DFT (LDA) run on Mg2Te3Zn (Cmc2_1) (remark: doubtful: it includes the strain energy of another functional's geometry) finished: ΔH_mix relative to ZnTe (P63mc) and MgTe (P63mc) = 10.91 meV atom⁻¹